Calculated properties

With PET-OMAD-S (machine-learned potential), we obtain for tetragonal CsRbMgI4 in I4mm, No. 107 a formation enthalpy of -1.45 eV/atom.